DFT results

According to r2SCAN+U, CoVO4 [Pnma] has a cell volume per atom of 10.5 A^3/atom.

At the r2SCAN level, Dy6Ni16Si7 [Pmm2] shows a mass per unit volume of 8.21 g/cc, an energy relative to competing phases of 107 meV/atom and a total density of states (TDOS) at EF of 0.63 per eV per atom.

At the r2SCAN level, the HfN2 (221) surface [Pa-3] (remark: perhaps lowered by a distortion) shows a surface energy γ of 1.17 J/m2.

At the r2SCAN level, the TaP (10-12) surface [P63/mmc] shows a WF of 4.24 eV.